DFT results

formula	symmetry	functional	phonon cutoff frequency [cm^-1]	ωLO,max at Γ [cm^-1]	centroid of the phonon DOS [cm^-1]	equivalent Debye temperature for the first phonon frequency moment [K]	widest gap in the phonon density of states [cm^-1]	zero-point vibrational energy [meV per atom]
KFe(SO4)2·H2O	P21/m	r2SCAN+U	3588	3576	635	1218	1914	118.0